Computed values

[DFT-r2SCAN] beta-Ni3Sb in Fm-3m (remark: elastically unstable): elastic constant (C11) = 178 GPa, elastic constant (C12) = 191 GPa, elastic constant (C44) = 104 GPa
[DFT-r2SCAN] Hf2Fe5B4 in Fmmm: mean Bader charge (Hf) = 1.75 e, mean Bader charge (Fe) = -0.08 e, mean Bader charge (B) = -0.78 e
[DFT-r2SCAN] monoclinic Ba₅ScTi₄O₁₅ in Cm, no. 8: magnetic moment = 0.0 μB per atom
[DFT-r2SCAN] orthorhombic Ni₅AlP₂ in Immm, no. 71: absorption of a small sphere in water (400 to 700 nm) = 23 μm²/μm³, absorption of a small sphere in water (700 to 1350 nm) = 5.0 μm²/μm³
[r²SCAN+U] ponomarevite (K₄Cu₄OCl₁₀): magnetic moment = 0.0 μB per atom
[r²SCAN+rVV10] monoclinic RbPuBr₅ in C2/c, no. 15: volume = 35 Å³ per atom
[DFT-r2SCAN] orthorhombic Ca₃Pt₂Zn₉ in Immm, no. 71: colour CIELAB (L*) = 86, colour CIELAB (a*) = -1, colour CIELAB (b*) = 8, colour CIELAB (C*) = 8
[DFT-r2SCAN] monoclinic HfTi₅C₃ in C2/m, no. 12: interband ε2 (0.5 eV) = 23, interband ε2 (0.75 eV) = 22, interband ε2 (1 eV) = 24, interband ε2 (1.25 eV) = 20, interband ε2 (1.5 eV) = 15, interband ε2 (2 eV) = 13
[r²SCAN+rVV10] hexagonal RbScSe₂ in P6₃/mmc, no. 194: nearest neighbours (Sc–Se) = 2.74 Å, nearest neighbours (Rb–Se) = 3.36 Å
[DFT-r2SCAN] tetragonal Hf₂ZrTaN in P4/mmm, no. 123: electrons per atom (filled shells, Hf 5d) = 2.8, band centre from the Fermi level (filled shells, Hf 5d) = -2.12 eV, electrons per atom (filled shells, Zr 4d) = 2.9, band centre from the Fermi level (filled shells, Zr 4d) = -1.98 eV, electrons per atom (filled shells, Ta 5d) = 3.9, band centre from the Fermi level (filled shells, Ta 5d) = -1.26 eV
[r²SCAN+U+rVV10] tetragonal Cs₂AgNiCl₆ in I4/mmm, no. 139: electrons per atom (filled shells, Cl 3p) = 5.6, band centre from the Fermi level (filled shells, Cl 3p) = -2.15 eV
[DFT-r2SCAN] orthorhombic PdAg₅Zn₆ in Immm, no. 71: electrons per atom (filled shells, Pd 4d) = 9.6, band centre from the Fermi level (filled shells, Pd 4d) = -3.27 eV, electrons per atom (filled shells, Ag 4d) = 9.9, band centre from the Fermi level (filled shells, Ag 4d) = -5.39 eV, electrons per atom (filled shells, Zn 3d) = 10, band centre from the Fermi level (filled shells, Zn 3d) = -7.75 eV
[DFT-r2SCAN] rhombohedral Sc₂SnS in R3m, no. 160: colour CIELAB (L*) = 79, colour CIELAB (a*) = -3, colour CIELAB (b*) = 8, colour CIELAB (C*) = 9
[r²SCAN+U shifted to the HSE06 gap] triclinic BaFe(CO₃)₂ in P1̄, no. 2: refractive index at long wavelengths = 1.72, electronic permittivity = 2.98, refractive index at 589 nm = 1.75, birefringence at long wavelengths = 0.188, birefringence at 589 nm = 0.201, Abbe number = 46
[DFT-r2SCAN] Li4(BH4)(NH2)3 in I213: shear modulus = 12.3 GPa, Young's modulus = 31.5 GPa, Poisson ratio = 0.28, density = 1.05 g/cm³, hydrostatic bulk modulus = 23.8 GPa, universal anisotropy index = 0.29
[DFT-r2SCAN] monoclinic La₂MnZrS₆ in P2₁/c, no. 14: mean Bader charge (La) = 1.96 e, mean Bader charge (Mn) = 1.30 e, mean Bader charge (Zr) = 2.19 e, mean Bader charge (S) = -1.23 e